Simulation summary

rhombohedral Zr2ZnN (zirconium zinc nitride) (R-3m, rhombohedral), (11-20) slab, film 6.5 angstroms in thickness
functional: r2SCAN
work function: 3.10 eV

tetragonal Nb-W-Mo compound Nb3WMo4 (P4/mmm, tetragonal), neutral missing Nb atom (V_Nb) (site 1 of 2), 32-atom cell, μi = μi(pure element)
functional: rMS-RPBEl
remark: doubtful: it includes the strain energy of another functional's geometry
defect formation energy: 4.95 eV

CsCl-type PdIn, Pt atom occupying a Pd lattice site (Pt_Pd), on 1 of 16 sublattice sites
functional: r²SCAN-L
remark: doubtful: it includes the strain energy of another functional's geometry
substitution energy: 0.09 eV

tetragonal Ni-Al compound NiAl4 (I4/mmm, tetragonal)
functional: HSE12s
remark: doubtful
density of states within about 0.4 eV of the Fermi level: 0.316 states/eV per atom

Mo-Cr compound MoCr, (110) slab, thickness of about 10 Å, with substitution of the outermost Cr by Fe
functional: PBEsol
density of states within about 0.2 eV of the Fermi level: 0.968 states/eV per atom
spin polarisation near the Fermi level: 1.24 %

triclinic P1 Se4 Y1 (P-1, triclinic)
functional: PET-MAD-S 1.6+D3(BJ) (machine-learned potential)
lowest optical phonon at the zone centre (negative if imaginary): 53.91 cm⁻¹

trigonal Br6 Na1 Rb1 Te1 (P312, trigonal)
functional: LDA
calculated widest gap near the Fermi level: 2.602 eV
calculated gap between filled and empty levels: 2.602 eV

monoclinic Co-Al compound Co5Al6 (C2/m, monoclinic), Ga atom occupying an Al lattice site (Ga_Al) (12-fold site), on 1 of 18 sublattice sites
functional: PBEsol
substitution energy: 0.32 eV

monoclinic Pt4 S1 Se3 Te4 (Pm, monoclinic), neutral Pt-on-Te antisite defect (Pt_Te) (site 3 of 4), supercell size: 24 atoms
functional: rev-vdW-DF2
density of states within about 0.4 eV of the Fermi level: 0.323 states/eV per atom

monoclinic Al2 In1 N2 P1 (Cm, monoclinic), O atom occupying a N lattice site (O_N) (site 3 of 4), on 1 of 12 sublattice sites
functional: SevenNet-0 (machine-learned potential)
substitution energy: -2.15 eV

hexagonal Ca-Mg-Zn compound Ca2MgZn3 (P63/mmc, hexagonal), Ag atom occupying a Mg lattice site (Ag_Mg), on 1 of 6 sublattice sites
functional: HSEsol
density of states within about 0.4 eV of the Fermi level: 0.434 states/eV per atom

monoclinic S2 Se1 Ta1 Te5 Ti3 (Pm, monoclinic)
functional: r²SCAN+D3(BJ)
density of states within about 0.4 eV of the Fermi level: 0.495 states/eV per atom

tetragonal Ti-Nb-Co-Al compound TiNbCo5Al (P4/mmm, tetragonal)
functional: PBEsol
density of states within about 0.4 eV of the Fermi level: 0.618 states/eV per atom
spin polarisation near the Fermi level: -19.72 %
largest spin moment on one atom: 0.488 μB

rhombohedral V2Mn3CoSi2 (vanadium manganese cobalt silicide) (R3m, rhombohedral), (11-20) slab, film 9.9 angstroms in thickness
functional: r2SCAN
remark: doubtful
net moment: 0.40 μB/atom

trigonal W2MoAl3N6 (tungsten molybdenum aluminum nitride) (P3m1, trigonal), neutral missing N atom (V_N) (site 4 of 6), supercell size: 48 atoms
functional: r2SCAN
remark: doubtful
net spin moment of the cell: 2.897 μB

monoclinic CrPd2O6 (chromium palladium oxide) (C2/m, monoclinic), nanosheet, layer count 2
functional: HSE06
calculated band gap: 0.00 eV

hexagonal CsRbY2Se4 (cesium rubidium yttrium selenide) (P-6m2, hexagonal)
functional: HSE06
volume: 31.6 Å³/atom

ThOHCl (R-3m), sheet, 1 layer
functional: HISS
calculated band gap: 6.26 eV

monoclinic Ba1 Br2 H4 O2 (C2/c, monoclinic), N atom occupying an O lattice site (N_O), on 1 of 16 sublattice sites
functional: EV93
remark: doubtful: differences from other cells or methods may come from unequal k-meshes, smearings or other settings
largest spin moment on one atom: 0.597 μB

Ag2Al (Cm), (010) surface, 7.3 Å film
functional: LDA
remark: doubtful: it includes the strain energy of another functional's geometry
surface energy: 1.45 J/m2

rhombohedral BaTiH4 (barium titanium hydride) (R-3m, rhombohedral), (11-20) slab, film 8.6 angstroms in thickness
functional: BLYP
calculated band gap: 0.00 eV

Ba-Rh-In compound BaRhIn2, (001) slab, thickness of about 8 Å, with substitution of the outermost In by Al
functional: PBEsol
density of states within about 0.2 eV of the Fermi level: 0.391 states/eV per atom

HfZrSn2S8, (100) film, about 12 Å thick
functional: r2SCAN
electron affinity: 5.49 eV

PtSe2Br2 (C2/m)
functional: HLE17
remark: doubtful
hole mass (harmonic mean over directions): 0.560 m_e